{"formula": "tantalum niobium carbide TaNbC", "sg": "P3m1, trigonal", "xc": "DFT (PBEsol)", "heat of formation [eV atom⁻¹]": -0.61}
{"formula": "nickel bismuth titanium sulfide NiBi2TiS6", "sg": "R3, rhombohedral", "case": "substitutional Pb impurity at the Bi site (Pb_Bi) (site 2 of 2), substitution level 1/8", "xc": "PBE+U", "remark": "not the ground state; doubtful: the moment doesn't fit the electron count, so bands are partly filled on this k-mesh", "total magnetization of the cell [μ_B]": 7.91, "largest local magnetic moment (spin contribution) [μ_B]": 1.558}